Ti5Ni4Ir (space group P4/mmm, No. 123)
functional: DFT-r2SCAN
Re(ε) at 633 nm: 4.4
imaginary part of the dielectric constant at a wavelength of 633 nm: 11

Ba2AuAs (space group Fm-3m, No. 225)
functional: r²SCAN+rVV10
elastic modulus c11: 82.6 GPa
elastic modulus c12: 21.5 GPa
elastic modulus c44: 20.7 GPa

KCdPuCl6 (space group P-31c)
functional: r²SCAN+U
magnetization: 0.20 T

AgScSnS3 (space group Pnma, No. 62)
functional: DFT-r2SCAN
effective mass of electrons: 1.10 m0

Na3SbTe3 (space group P213, No. 198)
functional: r²SCAN+rVV10 shifted to the HSE06 gap
long-wavelength index of refraction: 2.77
ε_∞: 7.66
589 nm refractive index: 4.23
direct optical absorption onset E_onset at 1 μm⁻¹: 2.12 eV
calculated energy difference ΔE (absorption onset minus band gap): 0.05 eV
direct optical absorption onset E_onset at 10 μm⁻¹: 2.14 eV

Hf6RhBi2 (space group P-62m, No. 189)
functional: DFT-r2SCAN
small-sphere absorption in water over the 400–700 nm range: 14 μm²/μm³
small-sphere absorption in water over the 700–1350 nm range: 4.2 μm²/μm³

FeAlF6 (space group P-31c, No. 163)
functional: r²SCAN+U
minimum aluminum–fluorine bond distance d_min: 1.81 Å
minimum iron–fluorine bond distance d_min: 1.94 Å

Mg3Ag4In (space group P4/mmm)
functional: DFT-r2SCAN
lightness (L*): 87
a* coordinate in CIELAB color space: -3
b* value: -5
chroma C*: 6